Simulation summary

[r²SCAN] Cu₂LiO₃ (space group C2/m, monoclinic): total magnetic moment per atom = 0.09 μB per atom
[r²SCAN] KCl₇ (space group P2₁/m, monoclinic): total magnetic moment per atom = 0.00 μB per atom